{"compound": "L10 MnGa", "space_group": "P4/mmm", "system": "neutral Mn vacancy, 32-atom cell", "method": "PBEsol", "average outward movement of the atoms coordinating the defect site [angstrom]": -0.019, "largest host-atom relaxation distance [angstrom]": 0.035}